DFT results

gaseous VF3⁻, quartet, anion of: vanadium trifluoride by ωB97X-D3(BJ) → center-to-ligand V-F separation 1.875 Å, angle F-V-F 119 degrees
gaseous VF⁺, quartet, cation of: vanadium monofluoride by ωB97X-D3(BJ) → V–F interatomic distance 1.723 Å